Calculated properties

At the r²SCAN level, an In atom (neighbours O at 2.05, 2.06, 2.10 and 2.11 Å; nearest metal Zn at 3.07 Å; 2.53 Å from the defect) at an O vacancy (charge +2; the missing O was bonded to 1 In, 1 Ga and 1 Zn; nearest metals Ga at 2.1 Å, In at 2.5 Å, Zn at 2.5 Å, In at 3.3 Å and Ga at 3.4 Å) in amorphous InGaZnO4 with a low mass density of 4.75 g cm⁻³ (remark: not checked against measurements; a learned potential made the glass; without the cell's charged background, about 0.2 eV higher per unit of positive charge; with the core hole its sign may differ) shows an In 1s binding energy shift in the initial-state approximation, relative to the In mean in the pristine film of 0.91 eV and a ΔE_B(In 1s, initial state) with respect to the same site in the defect-free cell of 1.18 eV. According to r²SCAN, an O atom (neighbours Zn at 1.93 Å (which has 3 O), Zn at 1.94 Å (4 O), Zn at 1.98 Å (4 O), Zn at 2.00 Å (5 O); H at 2.22 Å; 2.22 Å from the defect) at an O vacancy holding two H (charge +1; as two H on metals; the missing O was bonded to 1 In and 3 Zn; nearest metals Zn at 1.8 Å, Zn at 1.9 Å, Zn at 2.1 Å, In at 2.6 Å and Ga at 3.2 Å) in amorphous oxide with a metal composition of In:Ga:Zn = 1:1:4 (remark: a learned potential made the glass; this form is never the stable one in HSE06) has a s-like net spin within the atom's PAW radius of 0.005 electrons and a p spin population ρ_p inside the atom's PAW sphere of 0.144 electrons. At the transition-state theory on r2SCAN+rVV10 level, the reaction GeH4(g) → GeH3* + H* (dissociative adsorption) at the two atoms of one dimer (bare Si and bare Si) on clean Si(001)-2x1, one subsurface C just under the site (surface cell area 2.36 nm²) (remark: this method missed its lab check on barriers; a barrierless path may exist) shows a lg(r/s⁻¹) per free surface site, gas → TS, 1 Torr, 400 °C of 3.7, a lg(r/s⁻¹) per free surface site, gas → TS, 1 Torr, 600 °C of 3.6, a lg(r/s⁻¹) per free surface site, gas → TS, 1 Torr, 800 °C of 3.6, a lg(r/s⁻¹) per free surface site, gas → TS, 1 Torr, 1000 °C of 3.6, a log10 of the rate constant in s⁻¹ from the adsorbed state at 400 °C of 10.2 and a log10 of the rate constant in s⁻¹ from the adsorbed state at 600 °C of 10.6. According to transition-state theory on ωB97M(2)//PBE0-D3(BJ), the gas-phase reaction MoF4 + NH3 → MoF3(NH2) + HF (remark: not checked against measurements; the saddle lies below the separated products; the barrier from the reactants' complex may be much higher) has a base-10 logarithm of the per-molecule reaction rate in s⁻¹ at 200 °C and p(co-reactant) = 100 Pa of 0.6, a base-10 logarithm of the per-molecule reaction rate in s⁻¹ at 300 °C and p(co-reactant) = 100 Pa of 1.1 and a base-10 logarithm of the per-molecule reaction rate in s⁻¹ at 400 °C and p(co-reactant) = 100 Pa of 1.4. At the rev-vdW-DF2//r2SCAN+rVV10 level, the etch step (*Ge)2(*GeCl)GeCl + H2O(g) + H2O(g) → (*Ge)2(*GeCl)Ge(OH) + HCl(g) + H2O(g) (H2O replacing Cl, with a second H2O as the proton's relay) on chlorine-passivated Ge(100)-2×1 surface with one chlorine atom on each dimer atom (1.28 nm² supercell) (remark: r2SCAN+rVV10 missed its lab check on barriers; a higher saddle may lie on the way; a lower path may exist; the saddle may be that of another motion) shows an activation energy from the adsorbed state of 0.91 eV, a transition state energy E_TS referenced to the free reactants of -0.08 eV, a reverse barrier from an intermediate of 0.14 eV and an overall E_a (max. rise from any state to a later one, incl. desorption) of 1.52 eV. According to HSE, host In-O bond close to the interface of an amorphous Al2O3 film on amorphous In3GaZn2O8 (1.7 Å into the amorphous In3GaZn2O8 from interface 1, total charge 0, reaction: In-O + H2 → In-H + H-O) (remark: one path at one site in one model; not checked against measurements) has an energy of the reaction-path starting point relative to the neutral site and H2 at infinite separation of 0.99 eV, an energy of the transition state with respect to the neutral site plus free H2 of 1.45 eV and an E_FS relative to neutral site + H2(g) of 1.37 eV. At the r2SCAN-D4//ωB97X-D3(BJ) level, gaseous MoH2(CH3)Cp shows a relative energy of the triplet state (singlet taken as zero) of 24.5 kJ mol⁻¹. According to r2SCAN+rVV10, Ga/1T-PtS2 monolayer with one upper-face S monovacancy (one Ga atom, no substrate) (remark: not checked against measurements; a lower state that displaces an atom of the sheet isn't counted) has a permeation barrier across the sheet, referenced to the lowest-energy site of 1.73 eV. At the optB88-vdW//rev-vdW-DF2 level, the reaction SiH3CH3* → CH3* + SiH3* on Si-terminated NbSi2(10-12) (remark: the same calculation in rev-vdW-DF2 missed its lab check) shows a forward activation barrier from the adsorbed reactant of 1.29 eV and a transition-state energy referenced to the vapour-phase reactant of 0.59 eV. At the B3LYP-D4/C-PCM level, the second transition state in the aqueous oxidation of the Si-C bond of SiF3-CH3 (a cluster model of a low-k organosilicate) by peracetic acid (3 further explicit waters, etchant at 1 mol/L, multistep oxidation; at this point: C-O forms, Si-C breaks and O-O breaks) shows a Si–C(leaving group) distance of 2.018 angstrom and a magnitude of the imaginary vibrational frequency of 599 1/cm. At the rev-vdW-DF2//r2SCAN+rVV10 level, the reaction Al(py)* + 3 F* → Al vacancy + AlF3(py)(g) (py = pyridine) at a top Al atom (originally bonded to 2 O and 2 F) on am-Al2O3 with 7.2 F per nm² of surface (surface unit cell of 1.11 nm²) (remark: not checked against measurements; one patch of a glass that a learned potential made; the surface is metastable, as it has a lower form) shows an E_des of the etch product of 2.71 eV. At the rev-vdW-DF2//r2SCAN+rVV10 level, the reaction CoBr* + Cl* + HBr(g) → CoBr2* + HCl(g) at a top Co atom (originally bonded to 5 Cl) on CoCl2 (10-14) (surface unit cell of 1.49 nm²) (remark: not checked against measurements) shows an energy change on ligand uptake of -0.15 eV.